## amorphous phase of In-Ga-Zn-O with 2:3:1 cation stoichiometry, O atom (bonded to 3 Ga; to 1 In and 3 Ga without the defect; 2.92 Å from the defect) at an O vacancy (charge +2; the missing O was bonded to 2 In and 1 Ga; nearest metals In at 2.1 Å, In at 2.4 Å, Ga at 2.8 Å, Ga at 3.1 Å and Zn at 3.3 Å)
r²SCAN results
remark: not checked against measurements; a learned potential made the glass; includes a lasting rearrangement of the glass; without the cell's charged background, about 0.2 eV higher per unit of positive charge; with the core hole its sign may differ
O 1s binding energy shift in the initial-state approximation, relative to the O mean in the pristine film: 0.37 eV
initial-state contribution to the O 1s binding energy shift, referenced to the same atom with no defect present: -0.14 eV

## amorphous phase of In-Ga-Zn-O with 1:3:6 cation stoichiometry, O atom (bonded to 2 Ga and 1 Zn; 3.29 Å from the defect) at interstitial H (charge +1; as a hydroxyl; nearest metals Ga at 2.4 Å, Zn at 2.6 Å, Zn at 2.6 Å, Ga at 2.8 Å and Zn at 3.1 Å)
r²SCAN results
remark: not checked against measurements; a learned potential made the glass; without the cell's charged background, about 0.2 eV higher per unit of positive charge; with the core hole its sign may differ
O 1s binding energy shift in the initial-state approximation, relative to the O mean in the pristine film: 0.28 eV
initial-state contribution to the O 1s binding energy shift, referenced to the same atom with no defect present: 0.04 eV

## a-In₂O₃, O atom (bonded to 4 In; 3.12 Å from the defect) at an O vacancy holding two H (charge +2; as one H on metal and a hydroxyl; the missing O was bonded to 4 In; nearest metals In at 2.0 Å, In at 2.3 Å, In at 2.4 Å, In at 2.9 Å and In at 4.0 Å)
r²SCAN results
remark: not checked against measurements; a learned potential made the glass; without the cell's charged background, about 0.2 eV higher per unit of positive charge; with the core hole its sign may differ
O 1s binding energy shift in the initial-state approximation, relative to the O mean in the pristine film: 0.26 eV
initial-state contribution to the O 1s binding energy shift, referenced to the same atom with no defect present: 0.07 eV

## amorphous ternary oxide containing indium and zinc in a mole ratio of 1 to 2, O atom (bonded to 1 In and 2 Zn; 3.70 Å from the defect) at an O vacancy holding one H (charge -1; as H on metal; the missing O was bonded to 2 In and 2 Zn; nearest metals Zn at 1.9 Å, In at 1.9 Å, Zn at 2.4 Å, In at 2.6 Å and Zn at 3.0 Å)
r²SCAN results
remark: not checked against measurements; a learned potential made the glass; it may ionize in a larger cell; metals trap two of the electrons, and in HSE06 such forms are almost never as stable as charge +1; without the cell's charged background, about 0.2 eV higher per unit of positive charge; with the core hole its sign may differ
O 1s binding energy shift in the initial-state approximation, relative to the O mean in the pristine film: -0.36 eV
initial-state contribution to the O 1s binding energy shift, referenced to the same atom with no defect present: -0.35 eV

## amorphous ternary oxide containing indium and zinc in a mole ratio of 2 to 1, O atom (bonded to 2 In and 1 Zn; to 2 In and 2 Zn without the defect; 3.46 Å from the defect) at interstitial H (charge +1; as a hydroxyl; nearest metals Zn at 2.4 Å, In at 2.6 Å, In at 2.8 Å, In at 2.8 Å and In at 3.4 Å)
r²SCAN results
remark: not checked against measurements; a learned potential made the glass; includes a lasting rearrangement of the glass; without the cell's charged background, about 0.2 eV higher per unit of positive charge; with the core hole its sign may differ
O 1s binding energy shift in the initial-state approximation, relative to the O mean in the pristine film: -0.03 eV
initial-state contribution to the O 1s binding energy shift, referenced to the same atom with no defect present: -0.40 eV

## amorphous phase of In-Ga-Zn-O with 2:1:2 cation stoichiometry, O atom (bonded to 2 In and 2 Zn; 3.94 Å from the defect) at interstitial H (charge -1; as a hydroxyl; nearest metals Zn at 2.3 Å, Zn at 2.4 Å, In at 2.4 Å, Zn at 2.5 Å and Ga at 3.3 Å)
r²SCAN results
remark: not checked against measurements; a learned potential made the glass; it may ionize in a larger cell; metals trap two of the electrons, and in HSE06 such forms are almost never as stable as charge +1; without the cell's charged background, about 0.2 eV higher per unit of positive charge; with the core hole its sign may differ
O 1s binding energy shift in the initial-state approximation, relative to the O mean in the pristine film: 0.15 eV
initial-state contribution to the O 1s binding energy shift, referenced to the same atom with no defect present: -0.19 eV

## amorphous ternary oxide containing indium and zinc in a mole ratio of 1 to 1, interstitial H (charge -1; with two electrons trapped on metals)
r²SCAN results
remark: not checked against measurements; a learned potential made the glass; without the cell's charged background, about 0.2 eV higher per unit of positive charge; with the core hole its sign may differ; most sites may ionize in a larger cell; some sites aren't minima in HSE06; most sites include a lasting rearrangement of the glass; most sites are probably less stable than at charge +1
initial-state O 1s binding energy shift (averaged over non-hydroxyl O within 4 Å of the defect, relative to the same atoms in the defect-free structure, mean of 30 sites): -0.06 eV
initial-state ΔE_B(O 1s) (mean for non-hydroxyl O within 4 Å of the defect, referenced to the same atoms in the defect-free cell, lowest of 30 sites): -0.24 eV
initial-state ΔE_B(O 1s) (mean for non-hydroxyl O within 4 Å of the defect, referenced to the same atoms in the defect-free cell, highest of 30 sites): 0.24 eV

## amorphous phase of In-Ga-Zn-O with 1:3:2 cation stoichiometry, O atom (bonded to 1 In and 2 Ga; 2.86 Å from the defect) at an O vacancy (charge +2; the missing O was bonded to 2 Ga and 1 Zn; nearest metals Ga at 1.9 Å, Zn at 2.1 Å, Ga at 2.6 Å, Ga at 3.2 Å and Zn at 3.3 Å)
r²SCAN results
remark: not checked against measurements; a learned potential made the glass; without the cell's charged background, about 0.2 eV higher per unit of positive charge; with the core hole its sign may differ
O 1s binding energy shift in the initial-state approximation, relative to the O mean in the pristine film: -0.03 eV
initial-state contribution to the O 1s binding energy shift, referenced to the same atom with no defect present: 0.25 eV

## amorphous phase of In-Ga-Zn-O with 3:1:1 cation stoichiometry, O atom (bonded to 3 In and 1 Zn; 2.56 Å from the defect) at interstitial H (charge +1; as a hydroxyl; nearest metals Zn at 2.4 Å, Zn at 2.4 Å, In at 2.7 Å, In at 2.9 Å and Ga at 3.0 Å)
r²SCAN results
remark: not checked against measurements; a learned potential made the glass; without the cell's charged background, about 0.2 eV higher per unit of positive charge; with the core hole its sign may differ
O 1s binding energy shift in the initial-state approximation, relative to the O mean in the pristine film: -0.06 eV
initial-state contribution to the O 1s binding energy shift, referenced to the same atom with no defect present: 0.00 eV

## amorphous In-Ga-Zn oxide (In:Ga:Zn = 1:1:2), O atom (bonded to 1 In, 1 Ga and 1 Zn; 3.56 Å from the defect) at two interstitial H from a split H2 (charge 0; as one H on metal and a hydroxyl; the metals nearest to either H are Zn at 1.6 Å, Zn at 2.5 Å, In at 2.6 Å, In at 2.6 Å and In at 2.8 Å)
r²SCAN results
remark: not checked against measurements; a learned potential made the glass; with the core hole its sign may differ
O 1s binding energy shift in the initial-state approximation, relative to the O mean in the pristine film: -0.63 eV
initial-state contribution to the O 1s binding energy shift, referenced to the same atom with no defect present: 0.09 eV

## amorphous ternary oxide containing indium and zinc in a mole ratio of 1 to 3, O atom (of a hydroxyl; neighbours Zn at 2.01 Å (which has 4 O), Zn at 2.01 Å (5 O), Zn at 2.04 Å (4 O); H at 0.971 Å; 0.97 Å from the defect) at interstitial H (charge +1; as a hydroxyl; nearest metals Zn at 2.2 Å, Zn at 2.3 Å, Zn at 2.5 Å, Zn at 2.7 Å and Zn at 2.7 Å)
r²SCAN results
remark: not checked against measurements; a learned potential made the glass; without the cell's charged background, about 0.2 eV higher per unit of positive charge; with the core hole its sign may differ
O 1s binding energy shift in the initial-state approximation, relative to the O mean in the pristine film: 0.90 eV
initial-state contribution to the O 1s binding energy shift, referenced to the same atom with no defect present: 1.27 eV

## amorphous phase of In-Ga-Zn-O with 5:1:6 cation stoichiometry, O atom (bonded to 1 In and 3 Zn; 2.89 Å from the defect) at interstitial H (charge +1; as a hydroxyl; nearest metals In at 2.6 Å, Zn at 2.7 Å, In at 2.8 Å, In at 2.8 Å and Ga at 2.9 Å)
r²SCAN results
remark: not checked against measurements; a learned potential made the glass; without the cell's charged background, about 0.2 eV higher per unit of positive charge; with the core hole its sign may differ
O 1s binding energy shift in the initial-state approximation, relative to the O mean in the pristine film: 0.26 eV
initial-state contribution to the O 1s binding energy shift, referenced to the same atom with no defect present: 0.03 eV

## amorphous InGaZnO4, O atom (bonded to 1 In, 1 Ga and 1 Zn; 3.40 Å from the defect) at an O vacancy with one H 3.5 Å away (charge -1; as H on metal; the missing O was bonded to 3 In and 1 Zn; the metals nearest to the vacant site are Zn at 1.5 Å, Zn at 1.7 Å, Zn at 1.8 Å, Zn at 2.4 Å and Zn at 3.2 Å)
r²SCAN results
remark: not checked against measurements; a learned potential made the glass; metals trap two of the electrons, and in HSE06 such forms are almost never as stable as charge +1; includes a lasting rearrangement of the glass; without the cell's charged background, about 0.2 eV higher per unit of positive charge; with the core hole its sign may differ
O 1s binding energy shift in the initial-state approximation, relative to the O mean in the pristine film: -0.28 eV
initial-state contribution to the O 1s binding energy shift, referenced to the same atom with no defect present: -0.06 eV

## amorphous ternary oxide containing indium and zinc in a mole ratio of 5 to 1, O atom (bonded to 3 In and 1 Zn; 3.01 Å from the defect) at an O vacancy (charge +2; the missing O was bonded to 2 In and 1 Zn; nearest metals Zn at 2.1 Å, In at 2.5 Å, In at 2.5 Å, Zn at 2.6 Å and In at 3.4 Å)
r²SCAN results
remark: not checked against measurements; a learned potential made the glass; without the cell's charged background, about 0.2 eV higher per unit of positive charge; with the core hole its sign may differ
O 1s binding energy shift in the initial-state approximation, relative to the O mean in the pristine film: -0.20 eV
initial-state contribution to the O 1s binding energy shift, referenced to the same atom with no defect present: 0.27 eV

## amorphous phase of In-Ga-Zn-O with 1:2:1 cation stoichiometry, O atom (bonded to 1 In and 2 Ga; 3.15 Å from the defect) at an O vacancy holding one H (charge +1; as H on metal; the missing O was bonded to 1 In, 1 Ga and 1 Zn; nearest metals Zn at 2.0 Å, Ga at 2.0 Å, In at 2.9 Å, Ga at 3.1 Å and Ga at 3.2 Å)
r²SCAN results
remark: not checked against measurements; a learned potential made the glass; without the cell's charged background, about 0.2 eV higher per unit of positive charge; with the core hole its sign may differ
O 1s binding energy shift in the initial-state approximation, relative to the O mean in the pristine film: 0.78 eV
initial-state contribution to the O 1s binding energy shift, referenced to the same atom with no defect present: 0.17 eV

## amorphous ternary oxide containing gallium and zinc in a mole ratio of 1 to 2, O atom (bonded to 1 Ga and 3 Zn; 2.74 Å from the defect) at an O vacancy with one H 3.8 Å away (charge -1; as H on metal; the missing O was bonded to 2 Ga and 1 Zn; the metals nearest to the vacant site are Zn at 1.7 Å, Ga at 1.8 Å, Zn at 2.1 Å, Zn at 2.4 Å and Zn at 2.8 Å)
r²SCAN results
remark: not checked against measurements; a learned potential made the glass; metals trap two of the electrons, and in HSE06 such forms are almost never as stable as charge +1; without the cell's charged background, about 0.2 eV higher per unit of positive charge; with the core hole its sign may differ
O 1s binding energy shift in the initial-state approximation, relative to the O mean in the pristine film: 0.95 eV
initial-state contribution to the O 1s binding energy shift, referenced to the same atom with no defect present: 0.40 eV